## ordered In0.5Ga1.5O3 (Cm)
r2SCAN results
ρ_calc: 5.97 g/cc
ΔE vs. competing phases: 96 meV per atom
cohesion energy: 4.73 eV/atom

## K2Ba4Sn7Sb2O24 (C2/m)
r2SCAN results
ρ_calc: 5.51 g/cc
cohesion energy: 4.82 eV/atom

## PaFeCo4 (P-6m2)
OFR2 results
ρ_calc: 10.99 g/cc
total DOS at the Fermi energy: 1.18 per eV per atom

## full-Heusler Ru2TiSi
r2SCAN results
ρ_calc: 8.72 g/cc
ΔE vs. competing phases: -141 meV per atom
cohesion energy: 6.45 eV/atom

## molybdenum(VI) oxide (P63/m)
r²SCAN+U results
ρ_calc: 3.89 g/cc
ΔE vs. competing phases: 48 meV per atom
experimental value: MoO3 (orthorhombic, Pnma): density 4.692 g/cm³

## BaCuZn2 (R-3m)
PBEsol results
ρ_calc: 6.09 g/cc
total DOS at the Fermi energy: 0.70 per eV per atom

## lithium orthoniobate (I-42m)
r²SCAN+U results
ρ_calc: 3.26 g/cc

## TiMoSb3 (P-4c2)
r2SCAN results
ρ_calc: 8.02 g/cc
ΔE vs. competing phases: 104 meV per atom
cohesion energy: 3.74 eV/atom
total DOS at the Fermi energy: 0.60 per eV per atom